Simulation summary

1. CdS (space group I-4m2), on the lattice of MnS: r2SCAN (remark: doubtful) electron effective mass 0.17 electron masses; vs expt.: unstrained CdS (wurtzite, P63mc): electron mass 0.21 m_e (300 K)
2. K₂WCl₆ (space group Fm3̄m, No. 225), biaxial ε∥ = +1%, (001) plane: SevenNet-0 (machine-learned potential) energy relative to the unstrained cell 0.256 meV/atom, mean in-plane stress, positive in tension 0.149 GPa